1. scission of surface-bound Co(CH2CHCH)(CO)3 into surface-bound Co(CO)3 and CH2CHCH on the Co/Si termination of CoSi2(110): harmonic transition-state theory on RPBE//rev-vdW-DF2 (remark: further bonds break past the saddle) base-10 logarithm of the forward reaction rate constant in s⁻¹ at 200 °C 11.6, base-10 logarithm of the forward reaction rate constant in s⁻¹ at 300 °C 12.0, base-10 logarithm of the forward reaction rate constant in s⁻¹ at 400 °C 12.2, lg(k_rev/s⁻¹) at 300 °C, site-normalised, unit coverages -2.5
2. amorphous InGaZnO4 (a-InGaZnO4), O atom (bonded to 1 In, 1 Ga and 2 Zn; 3.09 Å from the defect) at an O vacancy holding two H (charge 0; as one H on metal and a hydroxyl; the missing O was bonded to 3 In; nearest metals In at 2.0 Å, In at 2.2 Å, In at 2.3 Å, Zn at 3.0 Å and In at 3.2 Å): LAK on r²SCAN geometries (remark: such values missed their lab check; a learned potential made the glass; includes a lasting rearrangement of the glass) ¹⁷O quadrupolar coupling constant C_Q -1.87 MHz
3. initially bare 4H-SiC(11-20), after adsorbing 29.8 O per nm², removal of one surface atom as CO2(g), 1.07 nm² cell: rev-vdW-DF2//r²SCAN+rVV10 (remark: not checked against measurements; a rebuilt layer, which a real surface needn't reach; an upper bound) removal energy at the easiest site found, with any ligands taken from the surface -0.16 eV
4. InP (space group F-43m), ordered substitutional alloy with B occupying 1/8 of the In sites, neutral In7BP8 cell of symmetry F-43m, in shear on (111) along [11-2], other stresses relaxed: HSE06 on r²SCAN geometries (remark: on a coarse k-mesh that may miss the band edges) E_g at the highest stress reached in r2SCAN (highest filled to lowest empty state, 0 if the impurity supplies carriers) 0.48 eV
5. second intermediate of Si-O bond breaking in the aqueous etching of SiO2 by H3PO4 (modeled with the Si(OH)F2-OSiH3 cluster), 2 further explicit waters, etchant at 1 mol/L, associative path; at this point: adduct: B3LYP-D4/C-PCM r(Si–O_leaving) 1.871 Å
6. Nb4N3 (space group I4/mmm), zinc diffusing by the vacancy mechanism, on Nb's site, paired with a vacancy of Nb: RPBE on r²SCAN geometries (remark: not checked against measurements; activation energies built on it missed their lab check) migration energy in the (001) plane 3.36 eV, upper-bound activation energy for migration in three dimensions 3.98 eV, maximum saddle-point energy of the dopant-moving jumps, with the lowest dopant–vacancy pair as zero 1.20 eV
7. amorphous In-Ga-Zn oxide (In:Ga:Zn = 3:2:1), O atom (bonded to 2 In and 2 Ga at 1.94 to 2.27 Å), defect-free, quenched sample 4: r2SCAN (remark: such values missed their lab check; a learned potential made the glass) ¹⁷O quadrupolar coupling constant C_Q 1.86 MHz, quadrupolar asymmetry parameter η_Q 0.27
8. SiH2Cl2* → SiH2Cl* + Cl* elementary reaction on Si-terminated NbSi2 ((10-12) facet) with an Cl precoverage of 9.1 per nm², 1.53 nm² cell: harmonic transition-state theory on r²SCAN+rVV10//rev-vdW-DF2 (remark: the same calculation in rev-vdW-DF2 missed its lab check on clean surfaces' barriers; the surface itself rearranges; the layer rearranges into a higher form than its reference, and a lower one may exist; an adsorbed state may be short-lived; the layer has a lower arrangement that the search missed; counts from the reactant's rearranged layer; the top may be too high, as its layer is in a higher form than the reactant's; the search may have missed a lower arrangement of the layer; may include a further rebuilding of the surface; only an estimate, as no saddle converged) lg(k_rev/s⁻¹) at 300 °C, site-normalised, unit coverages -5.0
9. CCHCHCHCCC adsorbed on the Al/Ru-terminated RuAl(110) surface: rev-vdW-DF2 (remark: this method missed its lab check) E_f (vs. CH4(g), H2(g)) 8.13 eV
10. amorphous In-Zn oxide (In:Zn = 1:5), O atom (bonded to 1 In and 3 Zn; 3.62 Å from the defect) at an O vacancy with one H 2.7 Å away (charge -1; as H on metal; the missing O was bonded to 4 Zn; the metals nearest to the vacant site are Zn at 1.6 Å, Zn at 1.7 Å, Zn at 1.7 Å, Zn at 2.8 Å and Zn at 3.1 Å): r2SCAN (remark: not checked against measurements; a learned potential made the glass; metals trap two of the electrons, and in HSE06 such forms are almost never as stable as charge +1; without the cell's charged background, about 0.2 eV higher per unit of positive charge; with the core hole its sign may differ) initial-state chemical shift of the O 1s binding energy from its mean in the defect-free film -0.07 eV, O 1s binding energy shift in the initial-state approximation, relative to the same atom without the defect 0.04 eV
11. ZrSiO4 (space group I41/amd), substitutional yttrium impurity at the zirconium site, charge 0, spin 1/2, about C1 symmetry, nucleus: O with 1 Si at 1.66 Å and 2 Zr at 2.13 to 2.83 Å, with the most spin: DD-PBE0 on HSE06 geometries (remark: the defect's images may have set the spin's place) ¹⁷O Fermi contact term -55.2 MHz, ¹⁷O dipolar hyperfine coupling T (A∥ = a_iso + 2T) -91.6 MHz, eQV_zz/h at the ¹⁷O nucleus -9.71 MHz, Voronoi spin population of the atom 0.568 electrons
12. cubic BN, substitutional silicon impurity at the boron site paired with a boron vacancy defect, charge 0, spin 1, about Cs symmetry, nucleus: B with 4 N at 1.51 to 1.58 Å, 4.1 Å from the atom with the most spin, mean of 2 alike: PBEsol on HSE06 geometries (remark: the sign means little, as η is near 1) ¹¹B nuclear quadrupole coupling eQV_zz/h 0.65 MHz
13. AlN, substitutional zirconium impurity at the aluminum site paired with a nitrogen vacancy defect, charge -1, spin 1/2, about Cs symmetry, nucleus: N with 4 Al at 1.87 to 1.95 Å, 3.52 Å from the atom with the most spin, mean of 2 alike: DD-PBE0 on HSE06 geometries (remark: the sign means little, as η is near 1) quadrupolar coupling constant C_Q for nitrogen-14 0.25 MHz
14. clean (0001) surface of hexagonal La2O3, Si atom (in C3H9Si; bonded to 3 C, and to O of the surface) of reacted SiMe3Cl (split into C3H9Si (on O) and Cl (on La)), coverage 0.83 per nm²: r²SCAN+rVV10 (remark: other products may be lower) d(Si–C) 1.87 Å, r(Si_ads–O_surf) 1.65 Å, vertical distance above the highest heavy atom of the adsorbate-free surface 2.0 Å
15. tetragonal rutile SnO2, substitutional zinc impurity at the tin site paired with an oxygen vacancy defect, charge +1, spin 1/2, about Cs symmetry, nucleus: Zn with 4 O at 1.93 to 2.07 Å, part of the defect, 2.3 Å from the atom with the most spin: DD-PBE0 on HSE06 geometries (remark: the isotropic part lacks core polarization) isotropic hyperfine coupling constant of ⁶⁷Zn -4.52 MHz, ⁶⁷Zn anisotropic hyperfine constant b (A∥ = a + 2b) 0.21 MHz
16. dissociation of adsorbed Al(CH3)2Cl into adsorbed Al(CH3)Cl and CH3 on Al-terminated Al3Ti(110) with 8.6 preadsorbed Br atoms per nm², 1.4 nm² cell: harmonic transition-state theory on RPBE//rev-vdW-DF2 (remark: the layer has a lower arrangement that the search missed; counts from the reactant's rearranged layer; the top may be too high, as its layer is in a higher form than the reactant's; may include a further rebuilding of the surface; a lower path, on which other bonds change too, may exist; only an estimate, as no saddle converged; may be too fast, as any rise to the separated fragments isn't counted) log₁₀ of the reaction probability per gas-surface collision at 300 °C, without blocking by the layer -55.8
17. hydroxylated (001) surface of anatase TiO2 with 4.7 terminal OH groups per nm², surface Ti atom (bonded to 4 O, and to 2 F of the adsorbate; 1.7 Å below the adsorbate-free surface's top heavy atom) beside reacted NF3 (split into NO (with O from the slab, with no bond to the surface) and 3 × F (on Ti)), coverage 0.78 per nm²: PBEsol ΔSCF on r²SCAN+rVV10 geometries (remark: its lab check passed, but had no case like this; the real surface's full reconstruction is left out; other products may be lower; less sure, as electrons probably drifted into a level that the hole pulls down; less sure for a transition metal in a compound) binding energy offset of the titanium 2p3/2 photoemission peak from the substrate's own peak 0.44 eV
18. non-crystalline GeO2, reaction Ge-O + CH3OH → Ge-OCH3 + H-O of one molecule with one Ge-O bond, at one 1.76 Å bond picked as typical, with the attacked Ge bonded to 4 O, and the leaving O to 2 Ge at an angle of 126° to the bond: r²SCAN+rVV10 (remark: not checked against measurements; a learned potential made the glass) energy of the pre-reaction complex relative to the gas-phase molecule and the bare glass -0.74 eV
19. O vacancy plus F close to the interface between amorphous SiO2 and a MoS2 monolayer, 1.8 Å into the amorphous SiO2 from interface 1: HSE06+D3(BJ) (remark: one site in one model) total spin magnetic moment (q = -1) 0.00 μB, shortest bond distance from the F atom, to a neighbouring Si, charge state -1 1.572 Å, intrinsic atomic orbital (IAO) partial charge of F in charge state -1 -0.54 e, maximum on-site spin moment from Hirshfeld partitioning, on Si, charge state -1 -0.14 μB
20. reaction H2* + Cl* → HCl* + H* on Al-terminated Al3Ta(110) precovered with 8.6 Cl per nm², 1.4 nm² cell: r²SCAN+rVV10//rev-vdW-DF2 (remark: the same calculation in rev-vdW-DF2 missed its lab check on clean surfaces' barriers; the surface itself rearranges; an adsorbed state may be short-lived; the layer has a lower arrangement that the search missed; may include a further rebuilding of the surface) activation energy relative to the separately adsorbed reactants 1.65 eV
21. C (space group Fd-3m), silver at a substitutional site, charge -1, spin 1, about C3v symmetry, nucleus: Ag with 12 C at 1.89 to 2.57 Å, part of the defect and with the most spin: HSE06 Voronoi spin population of the atom 0.405 electrons, local s-channel spin population (PAW-sphere projection) -0.009 electrons, atomic p spin population ρ_p (PAW sphere) 0.101 electrons, N_d↑ − N_d↓ in the atom's PAW sphere 0.245 electrons, f component of the site's PAW-sphere spin magnetisation 0.004 electrons
22. GaN(0001), with OH on three in four of the top Ga atoms and H2O on the rest, band of the O-H stretch of weakly hydrogen-bonded OH bonded to Ga (the lower in wavenumber of 2 such; 5 modes per cell), 1.0 nm² cell: PBEsol (remark: not checked against measurements; the slab has an unscreened polarization field; another conformer than in r2SCAN+rVV10; rough, from few k-points) total in-plane IR intensity per cell (both components added) 1700 km/mol
23. tetragonal (P42/nmc) Hf0.25Zr0.75O2 with Si on 6.25% of the cation sites, stress-free, one quasi-random Zr23Hf7Si2O64 cell: r²SCAN+rVV10 (remark: not checked against measurements) short lattice constant of the pseudocubic cell 5.052 Å, length of the middle pseudocubic axis 5.064 Å, pseudocubic long-axis length 5.207 Å
24. S substituting for Ir at the Σ5 (310)[001] symmetric tilt grain boundary in CsCl-type IrAl, one solute atom per 0.85 nm²: PBEsol (remark: not checked against measurements; the solute relaxes over 1 Å off that site) segregation energy at the most stable site, relative to a substitutional site in bulk IrAl (negative = favorable segregation) -1.69 eV
25. Ir interstitial in a-Si4O5N2, charge 0, mean over cells: PBEsol on r²SCAN geometries (remark: not checked against measurements; a learned potential made the glass) migration barrier over 10 Å from the lowest-energy site 3.66 eV
26. gaseous In(OH)2, name: dihydroxoindium: binary-encounter-Bethe (BEB) theory on G0W0 levels//ωB97X-D3(BJ) (remark: not checked against measurements) total electron-impact ionization cross section at 70 eV 8.57 Å², total electron-impact ionization cross section at 100 eV 8.68 Å², total electron-impact ionization cross section at 200 eV 7.45 Å², total electron-impact ionization cross section at 500 eV 4.72 Å², total electron-impact ionization cross section at 1000 eV 2.96 Å²
27. cobalt substituted for scandium at the symmetrical Σ11 (113)[1-10] tilt boundary in Al3Sc with the L1_2 structure, one solute atom per 1.11 nm²: PBEsol (remark: not checked against measurements) segregation energy at the most stable site, relative to a substitutional site in bulk Al3Sc (negative = favorable segregation) -0.96 eV
28. aqueous cleavage of the Si-O bond of Si(OH)3-OSO2OH (a cluster model of SiO2 in sulfuric acid) by H2PO4⁻, 3 further explicit waters, etchant at 1 mol/L, associative path: PBE0-D3(BJ)/SMD//B3LYP-D4 (remark: this method missed its lab check) ΔG(separated reactants → reactant complex) at 25 °C -71.8 kJ mol⁻¹, ΔG of TS1 for Si-O bond formation at 25 °C with respect to the separate reactants -40.0 kJ mol⁻¹, Gibbs energy of the addition intermediate at 25 °C measured from the isolated reactants -59.8 kJ mol⁻¹, ΔG_TS2 relative to the free reactants (Si-O breaking, T = 25 °C) -46.1 kJ mol⁻¹, relative free energy of the product complex (PC) at 25 °C, with the sum of the isolated reactants set to zero -99.7 kJ mol⁻¹
29. alpha-quartz SiO2 (space group P3221), substitutional rhenium impurity at the silicon site, charge 0, spin 1/2, about C2 symmetry, nucleus: O with 2 Si at 1.61 Å, 3.89 Å from the atom with the most spin, mean of 2 alike: HSE06 ¹⁷O A-tensor eigenvalue of smallest magnitude -0.12 MHz, ¹⁷O HFC principal value A_ii (second largest in magnitude) -0.18 MHz, ¹⁷O principal hyperfine coupling constant (largest in magnitude) -1.00 MHz, core spin-polarisation contribution to A_iso(¹⁷O) 0.12 MHz
30. reaction of adsorbed SiH4 with adsorbed Br to form adsorbed SiH3 and HBr on the Si-terminated (210) surface of HfSi (lattice constants b < c < a): rev-vdW-DF2 (remark: not checked against measurements) reaction energy for separately adsorbed reactants and products 1.43 eV
31. substitutional Cl on the O site in amorphous In-Zn-O (In:Zn = 2:1), at an O site originally bonded to Zn at 1.96 Å, Zn at 2.04 Å, In at 2.13 Å, In at 2.20 Å, Fermi level at the conduction band minimum, against ½Cl2 and ½O2: DD-PBE0 (remark: a learned potential made the glass; not checked against measurements; one site in one model) E_f (q = +1) 1.61 eV
32. sulfur vacancy with added NH near the interface of amorphous Al2O3 on monolayer MoS2, 1.5 Å into the monolayer MoS2 from interface 1: HSE06+D3(BJ) (remark: one site in one model; the passivant doesn't stay bonded at the defect; this method missed its lab check) E_t − E_V (+2/+1, ML MoS2) 0.16 eV, E_t − E_V (+2/0, ML MoS2) 0.19 eV, E_t − E_V (+1/0, ML MoS2) 0.22 eV